Within ωB97M-V//ωB97X-D3(BJ), gaseous HfCl2(OtBu) (name: (tert-butoxo)dichlorohafnium) is found to have a Hf 5d contribution to the orbital occupied by the extra electron at the optimized anion geometry of 48 %, a Hf 6s contribution to the orbital occupied by the extra electron at the optimized anion geometry of 44 %, an added-electron orbital character not attributable to occupied free-atom shells (geometry-optimized anion) of 7 % and an RMS radius of the excess-electron orbital in the relaxed anion of 2.1 angstrom.
Within ωB97M-V//ωB97X-D3(BJ), gaseous Hf(SiMe3)(OMe)3 (name: trimethoxo(trimethylsilyl)hafnium) (remark: the ion is at best metastable) is found to have a Hf 5d contribution to the orbital occupied by the extra electron at the optimized anion geometry of 55 %, a Hf 6s contribution to the orbital occupied by the extra electron at the optimized anion geometry of 17 %, a Si 3p contribution to the orbital occupied by the extra electron at the optimized anion geometry of 5 %, an added-electron orbital character not attributable to occupied free-atom shells (geometry-optimized anion) of 11 % and an RMS radius of the excess-electron orbital in the relaxed anion of 2.2 angstrom.
gaseous HfCl3(NiPr2) (name: trichloro(diisopropylamido)hafnium) was studied in ωB97M-V//ωB97X-D3(BJ), where its Hf 5d contribution to the orbital occupied by the extra electron at the optimized anion geometry equals 64 %, its Hf 6s contribution to the orbital occupied by the extra electron at the optimized anion geometry equals 18 %, its Cl 3p contribution to the orbital occupied by the extra electron at the optimized anion geometry equals 8 %, its added-electron orbital character not attributable to occupied free-atom shells (geometry-optimized anion) equals 8 % and its RMS radius of the excess-electron orbital in the relaxed anion equals 1.8 angstrom.
gaseous HfCl3(NEt2) (name: trichloro(diethylamido)hafnium) was studied in ωB97M-V//ωB97X-D3(BJ), where its Hf 5d contribution to the orbital occupied by the extra electron at the optimized anion geometry equals 64 %, its Hf 6s contribution to the orbital occupied by the extra electron at the optimized anion geometry equals 18 %, its Cl 3p contribution to the orbital occupied by the extra electron at the optimized anion geometry equals 8 %, its added-electron orbital character not attributable to occupied free-atom shells (geometry-optimized anion) equals 8 % and its RMS radius of the excess-electron orbital in the relaxed anion equals 1.8 angstrom.
Within ωB97M-V//ωB97X-D3(BJ), gaseous Hf(CF3)Cl3 (name: trichloro(trifluoromethyl)hafnium) is found to have a Hf 5d contribution to the orbital occupied by the extra electron at the optimized anion geometry of 66 %, a Hf 6s contribution to the orbital occupied by the extra electron at the optimized anion geometry of 15 %, a Cl 3p contribution to the orbital occupied by the extra electron at the optimized anion geometry of 7 %, an added-electron orbital character not attributable to occupied free-atom shells (geometry-optimized anion) of 9 % and an RMS radius of the excess-electron orbital in the relaxed anion of 1.7 angstrom.
gaseous HfCl4(SMe2) (name: tetrachloro(dimethyl sulfide)hafnium) was studied in ωB97M-V//ωB97X-D3(BJ), where its Hf 5d contribution to the orbital occupied by the extra electron at the optimized anion geometry equals 63 %, its Cl 3p contribution to the orbital occupied by the extra electron at the optimized anion geometry equals 12 %, its Hf 6s contribution to the orbital occupied by the extra electron at the optimized anion geometry equals 9 %, its added-electron orbital character not attributable to occupied free-atom shells (geometry-optimized anion) equals 13 % and its RMS radius of the excess-electron orbital in the relaxed anion equals 1.9 angstrom.
gaseous HfF4 (name: hafnium tetrafluoride) was studied in ωB97M-V//ωB97X-D3(BJ), where its Hf 5d contribution to the orbital occupied by the extra electron at the optimized anion geometry equals 49 %, its Hf 6s contribution to the orbital occupied by the extra electron at the optimized anion geometry equals 42 %, its added-electron orbital character not attributable to occupied free-atom shells (geometry-optimized anion) equals 5 % and its RMS radius of the excess-electron orbital in the relaxed anion equals 1.9 angstrom.
Within ωB97M-V//ωB97X-D3(BJ), gaseous HfCl2(NEtMe) (name: dichloro(ethylmethylamido)hafnium) is found to have a Hf 5d contribution to the orbital occupied by the extra electron at the optimized anion geometry of 48 %, a Hf 6s contribution to the orbital occupied by the extra electron at the optimized anion geometry of 44 %, an added-electron orbital character not attributable to occupied free-atom shells (geometry-optimized anion) of 6 % and an RMS radius of the excess-electron orbital in the relaxed anion of 2.1 angstrom.